Computed values

When Ni3Sb4O6F6 (space group I-43m) is calculated with HSE06, the calculated bandgap energy is 4.3 eV.